First-principles data

| formula | functional | result |
|---|---|---|
| Ru (11-23) grain boundary with substitutional S at the loose site | PET-MAD (a learned potential, grain ang: 16, relaxed ang: 12) | segregation energy per defect -1.84 eV; GB energy 0.546 J/m2; GB expansion e_GB 0.620 Å |
| Mo Σ5(310) GB with two C interstitials (sites 1 and 2) in a 2× supercell | PET-MAD (a learned potential) | segregation energy per defect -1.77 eV; GB energy -0.164 J/m2; GB expansion e_GB 0.564 Å |
| a Σ13(320) grain boundary in Mo, second form, with S for its roomy atom and S for its tight atom | r2SCAN (our DFT code, relaxing) | segregation energy per defect -2.35 eV; GB expansion e_GB 0.908 Å; specific resistance γ_R 1.365 fΩ m² |
| a Σ3(112) grain boundary in Mo with S in hole 1 and O in hole 2, in a 3-fold cell | PET-MAD (a learned potential) | segregation energy per defect -0.65 eV; GB expansion e_GB 0.555 Å |
| Σ7 (123) boundary in iridium with chlorine replacing the host atom at its smallest-volume site | r2SCAN (VASP, on a learned potential's structure, coarse mesh) | segregation energy per defect -1.90 eV |
| Σ9(114) grain boundary in Cu with substitutional S at the loose site (2-fold supercell) | PET-MAD (a learned potential) | segregation energy per defect 0.0734 eV; GB energy 0.707 J/m2; GB expansion e_GB 0.439 Å |
| Σ17(410) Cu GB with C_i at site 2 and S_Cu at the tight site | PET-MAD (a learned potential) | segregation energy per defect -0.78 eV; GB energy 0.00747 J/m2; GB expansion e_GB 0.933 Å |
| O-decorated Mo Σ27(552) grain boundary (structure II, interstitial position 1) | PET-MAD (a learned potential) | segregation energy per defect -2.48 eV; GB energy 1.01 J/m2; GB expansion e_GB 0.373 Å |
| O-doped Ru (10-11) grain boundary (dopant at interstitial position 3, small-volume Ru site vacant) | PET-MAD (a learned potential) | segregation energy per defect -1.44 eV; GB energy -0.368 J/m2; GB expansion e_GB 0.893 Å |
| (21-30) Ru GB with C solute in interstitial void 1 | r2SCAN (VASP, on a learned potential's structure, coarse mesh) | segregation energy per defect -1.54 eV; GB energy 1.07 J/m2 |
| Ru (10-15) GB co-doped with C (interstitial positions 1 and 3) and O (small-volume substitutional position) | r2SCAN (our DFT code, on a learned potential's structure, mesh ang: 32) | segregation energy per defect -1.42 eV; GB energy -0.103 J/m2 |
| Σ3(112) grain boundary in W with H at interstitial site 3 | PET-MAD (a learned potential) | segregation energy per defect -0.594 eV; GB energy -0.0428 J/m2; GB expansion e_GB 0.179 Å |
| Ru (21-30) grain boundary with substitutional O at the loose site and substitutional S at the tight site | r2SCAN | segregation energy per defect -1.74 eV; GB energy 0.0460 J/m2; GB expansion e_GB 1.07 Å; specific resistance γ_R 1.209 fΩ m² |
| Σ27(115) CSL boundary in copper with its spacious host-atom site left vacant | PET-MAD (a learned potential, grain ang: 20, relaxed ang: 15) | segregation energy per defect -0.103 eV; GB energy 1.83 J/m2; GB expansion e_GB 0.987 Å |
| a Σ3(112) grain boundary in Mo with C for its roomy atom and O for its tight atom | PET-MAD (a learned potential) | segregation energy per defect -1.75 eV; GB energy -4.01 J/m2; GB expansion e_GB 0.771 Å |
| 3-fold supercell of the copper Σ3(111) grain boundary containing an open-site vacancy and interstitial oxygen at position 1 | PET-MAD (a learned potential) | segregation energy per defect -0.428 eV; GB energy 0.341 J/m2; GB expansion e_GB 1.08 Å |
| (10-15) grain boundary in Ru with a vacancy at the expanded site | PET-MAD (a learned potential, grain ang: 18, relaxed ang: 14) | segregation energy per defect -0.344 eV; GB energy 2.55 J/m2; GB expansion e_GB 0.558 Å |
| Σ11(113) grain boundary in Cu with C in hole 2 and C for its tight atom, in a 4-fold cell | PET-MAD (a learned potential) | segregation energy per defect 0.521 eV; GB energy 0.738 J/m2; GB expansion e_GB 0.597 Å |
| Mo Σ3(111) grain boundary with a vacancy at the loose site (2-fold supercell) | PET-MAD (a learned potential) | segregation energy per defect -1.85 eV; GB expansion e_GB 0.219 Å |
| W Σ13(510) GB with two B interstitials (sites 1 and 3) | r2SCAN | segregation energy per defect -3.33 eV; GB expansion e_GB 0.680 Å |
| a Σ9(114) grain boundary in W, second form, with Si for its roomy atom | PET-MAD (a learned potential) | segregation energy per defect -0.267 eV; GB expansion e_GB 0.742 Å |